CaPdBi (Pnma)
functional: r²SCAN
resistivity times mean free path along worst axis: 26.2 ×10⁻¹⁶ Ω m²

GaZn$_{3}$Sc$_{4}$ (R-3m, No. 166)
functional: r²SCAN
interband ε2 (3 eV): 14
interband ε2 (5 eV): 7.7

Hf2Pt2CuZn (Ibam)
functional: r²SCAN
states at the Fermi level per eV per atom of its element (Hf 5d): 0.63
states at the Fermi level per eV per atom of its element (Pt 5d): 0.13
states at the Fermi level per eV per atom of its element (Cu 3d): 0.094
states at the Fermi level per eV per atom of its element (Zn 3d): 0.009

Mo$_{4}$Ta$_{3}$Hf (P4/mmm, No. 123)
functional: r²SCAN
volume: 17 Å³ per atom

ordered Hf$_{2.5}$Zr$_{0.5}$N$_{2}$ (C2/m, No. 12)
functional: r²SCAN
elastic constant (C44): 110 GPa
elastic constant (C55): 88.5 GPa
elastic constant (C66): 133 GPa
elastic constant (C15): -24.6 GPa
elastic constant (C25): 14.9 GPa
elastic constant (C35): 24.9 GPa

C3H6N8O (P21/c)
functional: r²SCAN+rVV10
distance to the next valence band: 0.00 eV

ZnAgLiF$_{4}$ (Imma, No. 74)
functional: r²SCAN
hole mass (along a): 8.7 m_e
hole mass (along b): 12 m_e
hole mass (along c): 17 m_e

UPb$_{2}$K$_{2}$S$_{6}$ (C2/m, No. 12)
functional: r²SCAN+rVV10
volume: 29 Å³ per atom